{"compound": "Cu5Mo", "space_group": "Cmmm, orthorhombic", "method": "EAM (force field)", "remark": "doubtful: it relaxed to a cell whose proportions differ from the given one's by over 8%", "lowest zone-centre optic mode frequency (negative when imaginary) [cm^-1]": 39.99}
{"compound": "VTlK2Se4", "space_group": "I-42m, tetragonal", "system": "-1% [001] uniaxial strain", "method": "HSE", "lowest zone-centre optic mode frequency (negative when imaginary) [cm^-1]": 41.01}
{"compound": "tetragonal Mn3Ge", "space_group": "I4/mmm, tetragonal", "method": "GGA-PBEsol", "remark": "not the ground state", "lowest zone-centre optic mode frequency (negative when imaginary) [cm^-1]": 216.4}
{"compound": "NaRhTe2", "space_group": "P-3m1", "method": "PET-MAD-S 1.6 (machine-learned potential)", "elastic tensor component C44 [GPa]": 18.99, "Poisson's ratio (Voigt–Reuss–Hill average)": 0.295, "polycrystalline longitudinal elastic wave velocity v_l [km/s]": 3.460, "shear sound speed (polycrystalline) [km/s]": 1.866, "elastic-constant Debye temperature T_D [K]": 212.6}
{"compound": "IrCoLuGe2", "space_group": "I-4m2, tetragonal", "system": "+1.5% biaxial strain in (001), no Poisson relaxation", "method": "GGA-PBEsol", "remark": "without LO-TO splitting", "highest phonon wavenumber at q = 0 (without LO–TO splitting) [cm^-1]": 292}
{"compound": "TiAg", "space_group": "P-3m1", "system": "4 + 4 superlattice", "method": "r²SCAN", "computed band-gap energy [eV]": 0.00}
{"compound": "Be5MgS2Te4", "space_group": "P3m1, trigonal", "system": "+3% [0001] uniaxial strain, lateral dimensions fixed", "method": "TPSSh", "computed lowest direct bandgap [eV]": 1.534, "strain-induced change in total energy [meV per atom]": 7.909, "uniaxial stress σ (positive in tension) [GPa]": 3.930}
{"compound": "ZnGa2In", "space_group": "P4/mmm, tetragonal", "method": "OFR2", "V/N [Å3/atom]": 19.3}